monoclinic LiSbO2 (space group C2/c) was studied in DFT (r2SCAN) (remark: without LO-TO splitting), where its top zone-centre optical mode equals 619 cm-1.
Within r2SCAN+rVV10, Ta2Ti3Mn (space group R-3m) is found to have a calculated energy band gap of 0.00 eV.
rhombohedral ordered Ba0.5Sr0.5SO3 (space group R-3) (at the lattice parameters of BaSrSe2O6) was studied in HISS, where its calculated energy band gap equals 6.33 eV.
tetragonal ZnAu2Al (space group P4/mmm) (at the lattice parameters of MgAu2Al) was studied in SCAN+rVV10, where its calculated energy band gap equals 0.00 eV.
cubic Sr2RuH6 (space group Fm-3m) (biaxial ε_∥ = +3%, (001) plane) was studied in DFT (LDA), where its calculated minimum direct band gap equals 2.121 eV.
rhombohedral NbW6 (space group R-3m) was studied in HSE12s, where its calculated energy band gap equals 0.00 eV.
Within HISS, L12 Ni3Sn (space group Pm-3m) (remark: without LO-TO splitting) is found to have a top zone-centre optical mode of 264 cm-1.
monoclinic ordered In0.5Al0.25Ga0.25Se (space group C2) was studied in hybrid DFT (HSE06), where its heat of formation equals -0.68 eV per atom.